Simulation summary

Q: What does PBEsol on r²SCAN geometries give for Zr on Ga's site at the extrinsic stacking fault on (0001) in gallium nitride GaN [No. 186] (charge +1) (remark: not checked against measurements)?
A: The segregation energy (on the site nearest the fault plane, negative if bound, from the side of the polar fault on which the guest's energy is lower) is 0.241 eV and the segregation energy (on the lowest site near the fault, negative if bound, from the side of the polar fault on which the guest's energy is lower) is 0.057 eV.

Task: estimate the PBEsol result for α-PbO₂-like TiO₂ with 1 Ti → Pb and 1 O vacancy per 8-formula-unit cell (lowest arrangement found, stress-free) (remark: the same calculation in r2SCAN+rVV10 missed its lab check; the rutile cell is partly reconstructed; the α-PbO2-type cell is partly reconstructed; these methods wrongly put other TiO2 phases below rutile; the α-PbO2-type cell's phonons weren't tested).
Answer: energy relative to the rutile phase -57.4 meV per formula unit

Task: estimate the r²SCAN result for an O atom (bonded to 1 In, 1 Ga and 1 Zn; 3.27 Å from the defect) at an O vacancy holding one H (charge +1; as H on metal; the missing O was bonded to 2 In and 1 Ga; nearest metals Ga at 1.9 Å, In at 2.3 Å, In at 2.6 Å, Zn at 2.8 Å and In at 3.1 Å) in a-InGaZnO₄ model prepared by cooling at 270 K/ps (remark: such values missed their lab check; a learned potential made the glass).
Answer: quadrupole coupling C_Q of ¹⁷O 6.47 MHz and field-gradient asymmetry η 0.30

Task: estimate the r²SCAN+rVV10 result for a polar o-phase (Pca21) HfO₂ (010) film with 12 layers of metal ions and vacuum on both sides (polar axis c, bare) (remark: not checked against measurements).
Answer: polar displacement in the film's middle as a share of the bulk's (along the bulk's direction) 101 %, polar displacement of the cations relative to the anions in the film's middle (in-plane magnitude) 0.290 Å and polar displacement of the cations relative to the anions in the film's middle (out-of-plane magnitude) 0.000 Å

Q: What does HSE06 (relaxed in HSE06) give for interstitial O in amorphous In-Ga-Zn-O with an In:Ga:Zn atomic ratio of 3:2:1 (at a site where it rests at charge 0 as a peroxide ion, with O bonded to Ga at 1.91 Å, In at 2.16 Å, and O bonded to Zn at 1.98 Å, Ga at 2.01 Å) (remark: a learned potential made the glass; not checked against measurements, and a related check on crystals missed; one site in one model)?
A: The effective correlation energy U is -1.03 eV.

Task: estimate the DD-RSH-CAM result for a Clᵢ center in rutile O₂Ti [No. 136] (remark: a lower state may be missing; the guest may have taken a host atom's site; this method missed its lab check).
Answer: highest stable charge 1 e and lowest stable charge -1 e

Task: estimate the r²SCAN+rVV10 result for Mo(NMe2)4 adsorbed on Si(100)-(2×1), with one H on each dimer atom (coverage 0.85 per nm², intact) (remark: the gap nearly closes, so it's sensitive to the cell and method).
Answer: net Bader charge on the adsorbate 0.13 e and vacuum level shift on adsorption -0.71 eV

Task: estimate the harmonic transition-state theory on rev-vdW-DF2 result for splitting of chemisorbed CHOH into adsorbed HCO and a hydrogen adatom on Al-terminated Al₃Ta(110) (remark: this method missed its lab check on barriers; a lower minimum than the products' lies just after the saddle).
Answer: log10 of the backward rate constant in s⁻¹ (300 °C, per site at unit coverages) 3.7

Task: estimate the HSE06 on r²SCAN geometries result for an O atom (bonded to 1 Ga and 3 Zn; 3.41 Å from the defect) at an O vacancy (charge +2; the missing O was bonded to 2 Ga and 1 Zn; nearest metals Ga at 1.9 Å, Ga at 2.0 Å, Zn at 2.2 Å, Zn at 3.1 Å and Ga at 3.2 Å) in amorphous GaZnO_x (Ga/Zn = 1/1) (remark: such values missed their lab check; a learned potential made the glass).
Answer: quadrupole coupling C_Q of ¹⁷O 2.61 MHz

Q: What does r²SCAN on r²SCAN+rVV10 geometries give for a surface O atom (bonded to H and Si, and to Hf of the adsorbate; level with the adsorbate-free surface's top heavy atom) beside the adsorbed product of the step O-H* + HfCp(NMe2)3 → O-Hf(NMe2)3* + CpH on α-cristobalite SiO2(101) with 4.9 single silanols per nm² (coverage 0.61 per nm²) (remark: the product may have lower forms)?
A: The Bader charge of O (ground state) is -1.49 e and the Bader charge of O (with the core hole, counting its charge) is -1.05 e.

Q: What does LAK on r²SCAN geometries give for an O atom (bonded to 1 In and 3 Ga; 2.71 Å from the defect) at an O vacancy holding one H (charge +1; as H on metal; the missing O was bonded to 1 In and 3 Ga; nearest metals Ga at 2.1 Å, Ga at 2.1 Å, In at 2.2 Å, Ga at 2.4 Å and Ga at 3.2 Å) in amorphous InGaO_x (In/Ga = 1/2) (remark: such values missed their lab check; a learned potential made the glass; the sign means little, as η is near 1)?
A: The quadrupole coupling C_Q of ¹⁷O is -1.87 MHz.

Task: estimate the ωB97X-D3(BJ) result for gaseous BI2 (name: boron diiodide).
Answer: B-I distance (center to ligand) 2.080 Å and I-B-I angle 127 degrees

Q: What does RPBE//rev-vdW-DF2 give for CH₃CH(CH₂)OH(ads) → CH₂CH(CH₂)OH(ads) + H(ads) on the Ir(111) surface?
A: The activation barrier from the adsorbed reactant is 0.91 eV.

Task: estimate the BEEF-vdW on rescaled rev-vdW-DF2 geometries result for C in place of one Al atom 4.3 Å below the Al/Rh-terminated RhAl(110) surface (C relaxes off the site) (remark: the same calculation in rev-vdW-DF2 missed its lab check on pure metals).
Answer: substitution energy (C taken from gaseous CH4 minus 2 H2, Al returned to solid Al) 6.46 eV

Task: estimate the optB88-vdW//rev-vdW-DF2 result for the decomposition of surface-bound BH₃ to surface-bound BH₂ and H on Mo(110) with 5.3 coadsorbed Cl atoms per nm² (1.12 nm² cell) (remark: the same calculation in rev-vdW-DF2 missed its lab check on clean surfaces' barriers; the layer rearranges into a higher form than its reference, and a lower one may exist).
Answer: reverse activation barrier from the separately adsorbed products 0.56 eV

Q: What does ωB97M-V/SMD//B3LYP-D4 give for the aqueous cleavage of the Si-N bond of Si(OSiH3)3-NHSiH3 (a cluster model of silicon oxynitride) by water (helped by H3PO4) (3 further explicit waters, etchant at 1 mol/L, associative path) (remark: this method missed its lab check; ωB97M-V's Si-N barriers are far below those from measured etch rates)?
A: The gas-phase electronic part of the Gibbs energy barrier at 25 °C is -38.1 kJ/mol, the continuum solvation part of the Gibbs energy barrier at 25 °C is 21.2 kJ/mol, the zero-point part of the Gibbs energy barrier at 25 °C is 16.2 kJ/mol, the thermal enthalpy part of the Gibbs energy barrier at 25 °C is -1.7 kJ/mol and the entropic (-TΔS) part of the Gibbs energy barrier at 25 °C is 64.2 kJ/mol.

Q: What does r²SCAN on r²SCAN+rVV10 geometries give for a surface Al atom (bonded to 6 Ru and 2 Al, and to 2 F of the adsorbate; 0.2 Å above the adsorbate-free surface's top heavy atom) beside reacted SF6 (split into F3S (on Ru), 2 × F (on Al and Ru) and F (on Al)) on bare RuAl(110) (coverage 1.00 per nm²) (remark: other products may be lower)?
A: The Bader charge of Al (ground state) is 2.11 e and the Bader charge of Al (with the core hole, counting its charge) is 1.21 e.

Q: What does r²SCAN+rVV10 give for the reaction Mo(cht)(CO)2* + H2 → Mo(cht)(CO)2(H2) (which leaves the surface) on a-Si₃N₄ substrate with 4.3 NH₂ and 4.3 NH per nm² after the Mo(cht)(CO)₃ precursor has reacted to give surface-bound Mo(cht)(CO)₂ and free CO (1.16 nm² cell) (remark: one patch of a glass that a learned potential made; the slab has a lower form)?
A: The Bader charge of the reacting N atom at the transition state is -1.95 e and the Bader charge of the reacting Mo atom at the transition state is 1.34 e.

Q: What does LDA give for wurtzite-structure AlN with 16.7% of its cation sites occupied by Y ((0001) film at +3% biaxial strain, one quasi-random Al40Y8N48 cell) (remark: not checked against measurements)?
A: The lattice constant a is 3.302 Å and the lattice constant c is 4.891 Å.

Task: estimate the r²SCAN+rVV10 result for HBr adsorbed on θ-TaN(0001), with a full layer of NH in the places of the next N (coverage 1.12 per nm², intact) (remark: an idealized termination; at best metastable, as a reacted form is lower in r2SCAN+rVV10).
Answer: net Bader charge on the adsorbate -0.06 e and work function change on adsorption 0.69 eV

Task: estimate the PBEsol result for the Σ61 (954)[-111] symmetric tilt grain boundary in fcc Rh (remark: not checked against measurements).
Answer: work of separation 4.24 J/m²

Q: What does HSE06 give for a C_Al center in 2H-AlN (charge 0, spin 1/2, about Cs symmetry, nucleus: N with 1 C at 1.49 Å and 3 Al at 1.94 to 2.00 Å, 1.49 Å from the atom with the most spin, mean of 2 alike)?
A: The net p spin on the atom (in its PAW sphere) is 0.009 electrons.

Task: estimate the HSE06 + Boltzmann transport with a constant relaxation time result for Sc₃MgRu₂ intermetallic [No. 123] (r2SCAN structure) (remark: the same calculation in r2SCAN missed its lab check on Hall coefficients for a constant mean free path).
Answer: ordinary weak-field Hall coefficient at 295 K (negative if electron-like) (field along a) 2.90 ×10⁻¹⁰ m³/C, ordinary weak-field Hall coefficient at 295 K (negative if electron-like) (field along c) -0.251 ×10⁻¹⁰ m³/C and ordinary weak-field Hall coefficient at 295 K (negative if electron-like) (averaged over directions) 1.85 ×10⁻¹⁰ m³/C

Task: estimate the HSE06 result for Mg_Sn defect in a free-standing 1T-SnSe₂ monolayer (remark: a lower bound, as the guest's own compounds aren't counted; not checked against measurements).
Answer: formation energy when neutral (Sn-rich, with Mg from hcp Mg) -0.45 eV and formation energy when neutral (Se-rich, with Mg from hcp Mg) -1.67 eV

Task: estimate the LAK on r²SCAN geometries result for an O atom (bonded to 4 Zn at 1.96 to 2.10 Å) in amorphous Ga-Zn oxide (Ga:Zn = 1:5) (defect-free, quenched sample 2) (remark: such values missed their lab check; a learned potential made the glass).
Answer: quadrupole coupling C_Q of ¹⁷O 4.83 MHz

Task: estimate the PBEsol + Landauer transport result for B at the Σ7 (213̄0)[0001] STGB of Ru (hcp) (interstitial, 3.28 solute atoms per nm²) (remark: the same calculation in r2SCAN missed its lab check on pure metals' clean boundaries; the solute changed the boundary's structure; may not be converged).
Answer: specific resistance added to the clean boundary's 0.158 fΩ m², specific resistance 0.738 fΩ m², mean electron reflection probability 51.8 % and Landauer conductance per area 0.7023 ×10¹⁵ S/m²

Task: estimate the transition-state theory on HSE06-D3(BJ)//r²SCAN+rVV10 result for the reaction O-H* + Mo(NMe2)4 → O-Mo(NMe2)3* + HNMe2 (Mo(NMe2)4 = tetrakis(dimethylamido)molybdenum) on amorphous Al₂O₃ surface with an OH density of 7.2 nm⁻² (1.11 nm² cell, gas at 10 Pa) (remark: r2SCAN+rVV10 missed its lab check on sticking probabilities; a lower path may exist; a lower, reacted state exists; a structure isn't fully relaxed; one patch of a glass that a learned potential made; the slab has a lower form).
Answer: Arrhenius activation energy of the reaction from the adsorbed state (250 °C) 0.21 eV, log10 of the rate constant of the reaction from the adsorbed state in s⁻¹ (250 °C) 10.6, log10 of the reverse rate constant in s⁻¹ (250 °C) 12.4 and log10 of the reaction probability per collision (250 °C) -0.1

Task: estimate the HSE06 (relaxed in HSE06) result for interstitial H in amorphous In-Ga-Zn-O with an In:Ga:Zn atomic ratio of 4:2:3 (168-atom sample no. 1, Fermi level at the conduction band minimum, against ½H2) (remark: a learned potential made the glass; the activation energy is too high, to judge by measurements).
Answer: lowest formation energy plus long-range migration barrier (charge +1) 0.35 eV

Q: What does PBEsol on r²SCAN geometries give for ruthenium interstitial in amorphous Al₂SiO₅ (mean over cells' lowest sites) (remark: not checked against measurements; a learned potential made the glass)?
A: The transition level above valence band (0/-1) is 3.28 eV.

Q: What does r²SCAN-D4/SMD//B3LYP-D4 give for the aqueous cleavage of the Zn-O bond of Zn(OH)(H2O)2-OZn(OH)(H2O)2 (a cluster model of an oxide of In, Ga, Zn or Sn, such as IGZO or ITO) by Cl⁻ (3 further explicit waters, etchant at 1 mol/L, a path on which the metal first binds the new group) (remark: this method missed its lab check; includes the metal's uptake of water; the metal may hold too few waters; forms with a further bridge, which can be much lower, were left out)?
A: The Gibbs energy of the reactant complex relative to the separated reactants (25 °C) is -13.8 kJ/mol, the Gibbs energy of the first transition state relative to the separated reactants (Zn-Cl forms, 25 °C) is 0.0 kJ/mol, the Gibbs energy of the intermediate relative to the separated reactants (with the bond whole and a new group other than water on the metal, 25 °C) is -38.0 kJ/mol, the Gibbs energy of the second transition state relative to the separated reactants (Zn-O breaks and H transfer, 25 °C) is -3.8 kJ/mol and the Gibbs energy of the product complex relative to the separated reactants (25 °C) is -31.7 kJ/mol.

Q: What does DD-r²SCAN give for a vacancy of O next to a vacancy of O in monoclinic ZrO2 [P21/c] (in its lowest form at each charge) (remark: the supercell may bias an open shell's anisotropy; not checked against measurements)?
A: The lowest principal value of the elastic dipole (positive if it expands the crystal) (charge -1, Fermi level at the valence band top) is -6.0 eV, the middle principal value of the elastic dipole (positive if it expands the crystal) (charge -1, Fermi level at the valence band top) is -2.6 eV and the highest principal value of the elastic dipole (positive if it expands the crystal) (charge -1, Fermi level at the valence band top) is 4.9 eV.

Q: What does CCSD(T)//ωB97X-D3(BJ) give for CH₂C⁻ formation from gas-phase CH₂=CF by electron attachment with loss of a neutral fluorine atom (parent molecule: 1-fluorovinyl radical) (remark: not checked against measurements)?
A: The thermochemical threshold energy at 0 K is 3.35 eV.